- zircon-type ScAsO4, substitutional magnesium impurity at the scandium site: r2SCAN with HSE06 band edges trap level E_t − E_v (−/0) 1.10 eV, trap depth E_c − E_t (−/0) 4.90 eV
- Sr6Y2Al4O15 (001) surface [C2], terminated by Sr over O, from the bulk band edges: r²SCAN ionization energy 4.8 eV
- Ba2Sn3O8 (31-1) surface [C2/m], terminated by O over O and Sn: r²SCAN surface energy γ 0.7 J m-2
- ScSe2 (010) surface [P-1], terminated by Se over Se and Sc: r2SCAN+rVV10 surface energy γ 0.2 J m-2